First-principles data

Calculations on an O atom (bonded to 1 In, 1 Ga and 1 Zn; 2.93 Å from the defect) at interstitial H (charge -1; as H on metal; nearest metals Ga at 1.7 Å, Zn at 1.8 Å, Ga at 2.9 Å, Zn at 2.9 Å and Ga at 3.2 Å) in amorphous InGaZnO4 with HSE06 on r2SCAN geometries (remark: such values missed their lab check; a learned potential made the glass; usually not the lowest form at this charge) yield a ¹⁷O C_Q of 6.00 MHz.